Simulation summary

Within GW (G0W0 from PBEsol), the titanium ruthenium telluride TiRuTe in F4̄3m is found to have a computed min. direct gap of 1.205 eV.